Simulation summary

| crystal | symmetry | case | method | remark | result | observed |
|---|---|---|---|---|---|---|
| Rb2TaNbO6 | Pmm2 | at 5 GPa | DFT-PBEsol | - | average volume per atom 12.8 Å3/atom | - |
| rammelsbergite (NiAs2) | Pnnm, no. 58 | ε_biax = +0.8% in the (001) plane | LDA+SOC | - | theoretical E_g 0.00 eV | unstrained NiAs2 (β, rammelsbergite, marcasite type, Pnnm): band gap = 0.05 eV (ceramic, thermal gap, approximate, from data at 400-500 K, resistivity vs temperature) |
| ZrTi5N6 | C2/m | - | AM05 | - | density of states within about 0.4 eV of the Fermi energy 0.386 states/eV per atom | - |
| trigonal ordered In0.75Ga0.25Se0.75S0.25 | P3m1, no. 156 | ε_biax = +3% in the (0001) plane | HSEsol | doubtful: the step to a band edge, which was taken from another method's bands, may not hold here | theoretical smallest direct gap 0.309 eV | - |
| ZrPtSe4 | P-3m1 | +1.6% biaxial strain in the (0001) plane | PBE+D3(BJ) | - | a-axis lattice constant 3.789 Å; cell parameter along the c axis 10.95 Å; ρ 7.342 g/cc; nearest-neighbor distance averaged over all atoms 2.614 Å; minimum first-shell distance around Pt 2.528 Å; longest center-to-vertex distance in the Pt coordination polyhedron 2.528 Å | - |
| rhombohedral ScSbSeTe2 | R3m, no. 160 | -3% (0001) biaxial strain, out-of-plane dimension fixed | PBE+D3(BJ) | doubtful | density of states within about 0.2 eV of the Fermi energy 0.052 states/eV per atom | - |
| PbSrTi2O6 | Amm2 | on the lattice of BaSrTi2O6 | DFT-HSE06 | - | theoretical E_g 3.56 eV | Pb0.5Sr0.5TiO3 (alloy): optical gap = 3.55 eV (film) |
| Al2NP | P-4m2 | - | DFT-PBE | - | ρ 2.729 g/cc; nearest-neighbor distance averaged over all atoms 2.074 Å; a-axis lattice constant 3.500 Å; cell parameter along the c axis 4.916 Å; mean Al-site bond distance (CN = 4) 2.149 Å | - |
| hexagonal Co6TiSiGe5 | P6mm, no. 183 | - | MACE-MPA-0 (machine-learned potential) | - | G_Hill 91.23 GPa; VRH Young's modulus 236.0 GPa; single-crystal elastic constant C11 303.6 GPa; single-crystal elastic constant C12 127.5 GPa; single-crystal elastic constant C13 115.5 GPa; single-crystal elastic constant C33 399.6 GPa | - |
| FeCoPdNi | Pmm2 | - | DFT-PBE | - | ρ 9.413 g/cc; nearest-neighbor distance averaged over all atoms 2.540 Å; a-axis lattice constant 3.689 Å; lattice constant b 3.695 Å; cell parameter along the c axis 10.87 Å; mean Co-site bond distance (CN = 12) 2.562 Å | - |
| WSe2 | - | two-dimensional structure, biaxially strained in plane by -1.2% | DFT-PBE | - | vacuum work function 4.90 eV | - |
| tetragonal Au2Cu2InSn | I4mm, no. 107 | - | DFT (LDA) | doubtful: it includes the strain energy of another functional's geometry | E_form -0.13 eV per atom | - |